* AgPd5InSb (I4mm): r²SCAN density of states within about 0.4 eV of the Fermi level 0.402 states/eV per atom
* Sr3Ni4Ge4 (I-43m), neutral Ge on the Ni site (GeNi), calculated in a cell of 33 atoms: BEEF-vdW density of states within about 0.4 eV of the Fermi level 0.572 states/eV per atom
* HfZr2C2N (P3m1): HSE06 density of states within about 0.4 eV of the Fermi level 0.134 states/eV per atom
* Hf2ZrTi7Zn10 (I4mm): HSE06 density of states within about 0.4 eV of the Fermi level 0.371 states/eV per atom
* MnFeCo2Ni4 (P-4m2), substitutional Au on the Ni site (AuNi) (next to 4 Co, 2 Fe, 2 Mn and 4 Ni), 1 out of 16: r²SCAN density of states within about 0.4 eV of the Fermi level 0.644 states/eV per atom, spin polarisation near the Fermi level -51.38 %, net spin moment of the cell 50.01 μB, largest spin moment on one atom 3.607 μB
* CaMgGa2 (P4/mmm), substitutional Ag on the Mg site (AgMg), 1 out of 8: r²SCAN density of states within about 0.4 eV of the Fermi level 0.301 states/eV per atom
* SrGa6 (P4/mmm), substitutional Si on the Ga site (SiGa) (3-fold site), 1 out of 24: r²SCAN+SOC density of states within about 0.4 eV of the Fermi level 0.263 states/eV per atom
* Zr4Ni7Ge6 (Im-3m): HISS density of states within about 0.4 eV of the Fermi level 0.588 states/eV per atom